{"compound": "Na4MgTeO6", "space_group": "C2", "method": "HSE06", "computed smallest direct band-gap energy Eg,dir [eV]": 4.80, "computed band gap in the presence of spin-orbit coupling [eV]": 4.60, "computed minimum vertical band gap in the presence of SOC [eV]": 4.79}
{"compound": "ordered Sn0.8Ge0.2S", "space_group": "I4", "method": "HSE06", "computed smallest direct band-gap energy Eg,dir [eV]": 0.73, "computed band gap in the presence of spin-orbit coupling [eV]": 0.63, "computed minimum vertical band gap in the presence of SOC [eV]": 0.64}
{"compound": "Cs2CeAg2Te4", "space_group": "C2/m", "method": "r2SCAN+rVV10", "computed smallest direct band-gap energy Eg,dir [eV]": 0.27, "computed band gap in the presence of spin-orbit coupling [eV]": 0.13}
{"compound": "C6H12CaCoO12", "space_group": "C2/c", "method": "HSE06", "computed smallest direct band-gap energy Eg,dir [eV]": 4.91}
{"compound": "RbMnPuO6", "space_group": "P312", "method": "HSE06", "computed smallest direct band-gap energy Eg,dir [eV]": 2.63}
{"compound": "PbSc2(SeO3)4", "space_group": "P1", "method": "r²SCAN", "computed smallest direct band-gap energy Eg,dir [eV]": 4.28, "computed band gap in the presence of spin-orbit coupling [eV]": 3.70}
{"compound": "Fr3CoF6", "space_group": "P-1", "method": "HSE06", "computed smallest direct band-gap energy Eg,dir [eV]": 4.20, "computed band gap in the presence of spin-orbit coupling [eV]": 4.14}
{"compound": "Cd2RhF8", "space_group": "C2/m", "method": "HSE06", "computed smallest direct band-gap energy Eg,dir [eV]": 2.32}
{"compound": "Sr2GeSe2S2", "space_group": "Ama2", "method": "HSE06", "computed smallest direct band-gap energy Eg,dir [eV]": 3.21, "computed band gap in the presence of spin-orbit coupling [eV]": 3.13}
{"compound": "tetragonal barium peroxide", "space_group": "I4/mmm", "method": "GW (G₀W₀@r2SCAN)", "computed smallest direct band-gap energy Eg,dir [eV]": 4.71, "renormalisation factor Z at the valence-band maximum": 0.77, "QP weight at the CBM": 0.86, "computed band gap in the presence of spin-orbit coupling [eV]": 4.71, "computed minimum vertical band gap in the presence of SOC [eV]": 4.71}
{"compound": "Ba2LaGaTe5", "space_group": "P-1", "method": "r2SCAN+rVV10", "computed smallest direct band-gap energy Eg,dir [eV]": 1.76, "computed band gap in the presence of spin-orbit coupling [eV]": 1.18}
{"compound": "RbSr2LaBr8", "space_group": "P2/m", "method": "r2SCAN+rVV10", "computed smallest direct band-gap energy Eg,dir [eV]": 3.92}
{"compound": "LaScGe2O7", "space_group": "C2", "method": "HSE06", "computed smallest direct band-gap energy Eg,dir [eV]": 5.77, "computed band gap in the presence of spin-orbit coupling [eV]": 5.77}
{"compound": "Cs3Np2OCl10", "space_group": "C2/m", "method": "r2SCAN+U", "computed smallest direct band-gap energy Eg,dir [eV]": 1.66, "computed band gap in the presence of spin-orbit coupling [eV]": 1.40}
{"compound": "K3PuNb2O9", "space_group": "P-3m1", "method": "HSE06", "computed smallest direct band-gap energy Eg,dir [eV]": 2.67}
{"compound": "GaNb3(PO4)6", "space_group": "R3", "method": "HSE06", "computed smallest direct band-gap energy Eg,dir [eV]": 4.63, "computed band gap in the presence of spin-orbit coupling [eV]": 4.58}